We ran DFT-PBE on cesium tellurite (P-3m1, no. 164) and found that its calculated band gap is 3.5 eV. We ran DFT-r2SCAN on Bi1 F7 Sr1 (P21, no. 4) and found that its calculated band gap is 1.8 eV.